Computed values

[r2SCAN] fcc iridium (100) surface with 4.2 chlorine atoms per square nanometer, deposited at random sites and annealed, ensemble average over 2 supercells, each 118 Å² in surface area: mean Ir-Cl bond length between added atoms and substrate = 2.38 Å